{"compound": "CdTe", "system": "Os substituting for Cd (Os_Cd), spin magnetic moments of 0 and 1 μB in charge states +2 and +1, respectively", "method": "HISS", "remark": "such values missed their lab check", "vertical emission energy if radiative (electron capture at charge +2) [eV]": 1.09, "vertical photoionization energy (electron release from charge +1) [eV]": 1.74, "vertical emission energy if radiative (hole capture at charge +1) [eV]": 0.11, "vertical photoionization energy (hole release from charge +2) [eV]": 0.76}
{"compound": "m-HfO₂", "system": "H interstitial next to Ca substituting for Hf (Hᵢ–Ca_Hf), μ_tot(q = -2) = 1 μB, μ_tot(q = -3) = 0 μB, q = -2 in a metastable atomic configuration", "method": "DD-r2SCAN", "remark": "one charge is never the lowest (negative U); the pair isn't bound at some charges; such values missed their lab check", "vertical emission energy if radiative (electron capture at charge -2) [eV]": 0.80, "vertical photoionization energy (electron release from charge -3) [eV]": 4.86}
{"compound": "GaN", "system": "Ga vacancy next to Si substituting for Ga (V_Ga–Si_Ga), spin magnetic moments of 1 and 2 μB in charge states +1 and 0, respectively", "method": "DD-r2SCAN", "remark": "the spin is unsure; may be a broken-symmetry spin state; such values missed their lab check", "vertical emission energy if radiative (electron capture at charge +1) [eV]": 1.87, "vertical photoionization energy (electron release from charge 0) [eV]": 3.08, "vertical emission energy if radiative (hole capture at charge 0) [eV]": 0.61, "vertical photoionization energy (hole release from charge +1) [eV]": 1.82}
{"compound": "4H-SiC", "system": "H interstitial next to a Si-on-C antisite defect (Hᵢ–Si_C), at the k site of the C sublattice, magnetization 0 μB (charge state +1) and 1 μB (charge state 0), metastable geometry in charge state 0", "method": "DD-r2SCAN", "remark": "one charge is never the lowest (negative U); such values missed their lab check", "vertical emission energy if radiative (electron capture at charge +1) [eV]": 0.58, "vertical photoionization energy (electron release from charge 0) [eV]": 1.92, "vertical emission energy if radiative (hole capture at charge 0) [eV]": 1.58, "vertical photoionization energy (hole release from charge +1) [eV]": 2.93}
{"compound": "diamond cubic Si", "space_group": "Fd-3m", "system": "S on Si's site next to S on Si's site, net spin 0 μB at charge +2 and 1 μB at charge +1", "method": "HSE06", "remark": "such energies were too low in their lab check", "vertical emission energy if radiative (electron capture at charge +2) [eV]": 0.33, "vertical photoionization energy (electron release from charge +1) [eV]": 0.37, "vertical emission energy if radiative (hole capture at charge +1) [eV]": 0.77, "vertical photoionization energy (hole release from charge +2) [eV]": 0.81}
{"compound": "beta-Ga2O3", "space_group": "C2/m", "system": "Re on Ga's site, on the Ga site with 6 O neighbours at a mean 2.00 Å, net spin 2 μB at charge +2 and 3 μB at charge +1", "method": "HISS", "remark": "such values missed their lab check", "vertical emission energy if radiative (electron capture at charge +2) [eV]": 2.10, "vertical photoionization energy (electron release from charge +1) [eV]": 4.29}
{"compound": "MgO", "system": "Li substituting for Mg (Li_Mg), spin magnetic moments of 1 and 0 μB in charge states 0 and -1, respectively", "method": "HISS", "remark": "such values missed their lab check", "vertical emission energy if radiative (electron capture at charge 0) [eV]": 5.44, "vertical photoionization energy (hole release from charge 0) [eV]": 2.37}
{"compound": "cubic diamond (C)", "system": "B–vacancy pair (V_C–B_C), spin magnetic moments of 2 and 1 μB in charge states -1 and -2, respectively", "method": "HSE06", "remark": "the pair isn't bound at some charges; such energies were too low in their lab check", "vertical emission energy if radiative (electron capture at charge -1) [eV]": 0.82, "vertical photoionization energy (electron release from charge -2) [eV]": 1.18, "vertical emission energy if radiative (hole capture at charge -2) [eV]": 4.12, "vertical photoionization energy (hole release from charge -1) [eV]": 4.47}
{"compound": "cubic In₂O₃", "system": "Zn substituting for In (Zn_In), 6-coordinate In site, mean In–O bond length 2.19 Å, spin-only moments 1 μB (charge 0) and 0 μB (charge -1), charge 0 in a higher-lying local minimum", "method": "HISS", "remark": "the same atoms are lower as another defect; such values missed their lab check", "vertical emission energy if radiative (electron capture at charge 0) [eV]": 0.79, "vertical photoionization energy (electron release from charge -1) [eV]": 3.26}
{"compound": "tetragonal SrTiO₃", "space_group": "I4/mcm", "system": "Ru substituting for Ti (Ru_Ti), spin magnetic moments of 2 and 3 μB in charge states +2 and +1, respectively", "method": "DD-r2SCAN", "remark": "a lower electronic state was found; depends on the cell's size; may include a distortion of the host itself; such values missed their lab check", "vertical emission energy if radiative (electron capture at charge +2) [eV]": 2.43, "vertical photoionization energy (hole release from charge +2) [eV]": 1.32}
{"compound": "AlN", "system": "O interstitial (Oᵢ), spin magnetic moments of 1 and 0 μB in charge states +1 and 0, respectively", "method": "HISS", "remark": "the same atoms are lower as another defect; such values missed their lab check", "vertical emission energy if radiative (electron capture at charge +1) [eV]": 3.67, "vertical photoionization energy (hole release from charge +1) [eV]": 2.94}
{"compound": "rutile SnO₂", "space_group": "P4₂/mnm", "system": "Ni substituting for Sn (Ni_Sn), μ_tot(q = 0) = 0 μB, μ_tot(q = -1) = 1 μB, q = -1 in a metastable atomic configuration", "method": "HSE06", "remark": "such energies were too low in their lab check", "vertical emission energy if radiative (electron capture at charge 0) [eV]": 0.62, "vertical photoionization energy (electron release from charge -1) [eV]": 2.41, "vertical emission energy if radiative (hole capture at charge -1) [eV]": 0.45, "vertical photoionization energy (hole release from charge 0) [eV]": 2.24}
{"compound": "β-Si3N4", "space_group": "P63/m", "system": "Ge on Si's site next to interstitial H, net spin 1 μB at charge 0 and 0 μB at charge -1", "method": "r2SCAN", "remark": "it has rearranged away from the named sites; one charge is never the lowest (negative U); such energies were too low in their lab check", "vertical emission energy if radiative (electron capture at charge 0) [eV]": 2.17, "vertical photoionization energy (electron release from charge -1) [eV]": 4.22, "vertical emission energy if radiative (hole capture at charge -1) [eV]": 0.77, "vertical photoionization energy (hole release from charge 0) [eV]": 2.82}
{"compound": "HfZrO₄", "space_group": "Pc", "system": "H interstitial next to W substituting for Hf (Hᵢ–W_Hf), μ_tot(q = +2) = 1 μB, μ_tot(q = +1) = 2 μB, q = +2 in a metastable atomic configuration", "method": "HISS", "remark": "the pair isn't bound at some charges; the host also self-traps holes; such values missed their lab check", "vertical emission energy if radiative (hole capture at charge +1) [eV]": 2.50, "vertical photoionization energy (hole release from charge +2) [eV]": 4.43}
{"compound": "baddeleyite (ZrO₂)", "system": "Pt substituting for Zr (Pt_Zr), spin magnetic moments of 1 and 0 μB in charge states +1 and 0, respectively", "method": "HISS", "remark": "the host also self-traps holes; such values missed their lab check", "vertical emission energy if radiative (hole capture at charge 0) [eV]": 0.18, "vertical photoionization energy (hole release from charge +1) [eV]": 2.44}
{"compound": "cubic BAs", "space_group": "F4̄3m", "system": "Fe substituting for B (Fe_B), spin magnetic moments of 5 and 4 μB in charge states 0 and -1, respectively", "method": "HSE06", "remark": "the spin is unsure; such energies were too low in their lab check", "vertical emission energy if radiative (electron capture at charge 0) [eV]": 1.24, "vertical photoionization energy (electron release from charge -1) [eV]": 1.32, "vertical emission energy if radiative (hole capture at charge -1) [eV]": 0.51, "vertical photoionization energy (hole release from charge 0) [eV]": 0.59}
{"compound": "cubic Y₂O₃", "space_group": "Ia3̄", "system": "N substituting for O (N_O), spin magnetic moments of 1 and 0 μB in charge states +2 and +1, respectively", "method": "HISS", "remark": "one charge is never the lowest (negative U); the spin is unsure; such values missed their lab check", "vertical emission energy if radiative (electron capture at charge +2) [eV]": 2.41, "vertical photoionization energy (electron release from charge +1) [eV]": 5.17}
{"compound": "α-Al₂O₃", "system": "Zn substituting for Al (Zn_Al), spin magnetic moments of 2 and 1 μB in charge states +1 and 0, respectively", "method": "r2SCAN", "remark": "such energies were too low in their lab check", "vertical emission energy if radiative (electron capture at charge +1) [eV]": 6.30, "vertical photoionization energy (hole release from charge +1) [eV]": 0.85}
{"compound": "anatase TiO2", "space_group": "I41/amd", "system": "N on O's site, net spin 0 μB at charge +5 and 1 μB at charge +4", "method": "HISS", "remark": "it has rearranged away from the named sites; one charge is never the lowest (negative U); an unsure charge correction; such values missed their lab check", "vertical emission energy if radiative (electron capture at charge +5) [eV]": 0.09, "vertical photoionization energy (electron release from charge +4) [eV]": 3.49}
{"compound": "hexagonal La₂O₃", "system": "C substituting for O (C_O), μ_tot(q = +4) = 0 μB, μ_tot(q = +3) = 1 μB, q = +3 in a metastable atomic configuration", "method": "DD-r2SCAN", "remark": "it has rearranged away from the named sites; one charge is never the lowest (negative U); such values missed their lab check", "vertical emission energy if radiative (electron capture at charge +4) [eV]": 1.05, "vertical photoionization energy (electron release from charge +3) [eV]": 3.93}
{"compound": "zinc-blende GaAs", "space_group": "F-43m", "system": "Os on Ga's site, net spin 0 μB at charge +1 and 1 μB at charge 0", "method": "HSE06", "remark": "such energies were too low in their lab check", "vertical emission energy if radiative (electron capture at charge +1) [eV]": 0.44, "vertical photoionization energy (electron release from charge 0) [eV]": 0.76, "vertical emission energy if radiative (hole capture at charge 0) [eV]": 0.59, "vertical photoionization energy (hole release from charge +1) [eV]": 0.91}
{"compound": "cubic BN", "system": "C substituting for N (C_N), spin magnetic moments of 1 and 0 μB in charge states 0 and -1, respectively", "method": "r2SCAN", "remark": "such energies were too low in their lab check", "vertical emission energy if radiative (electron capture at charge 0) [eV]": 3.76, "vertical photoionization energy (hole release from charge 0) [eV]": 1.24}
{"compound": "ZnTe", "space_group": "F-43m", "system": "Ge on Zn's site, net spin 1 μB at charge +1 and 0 μB at charge 0", "method": "r2SCAN", "remark": "such energies were too low in their lab check", "vertical emission energy if radiative (electron capture at charge +1) [eV]": 0.98, "vertical photoionization energy (electron release from charge 0) [eV]": 1.43, "vertical emission energy if radiative (hole capture at charge 0) [eV]": 0.37, "vertical photoionization energy (hole release from charge +1) [eV]": 0.82}